DFT results

Q: What does r²SCAN give for Ru2Si deposited on silicon(111), with interfacial Ag?
A: The interface energy is 0.38 J/m².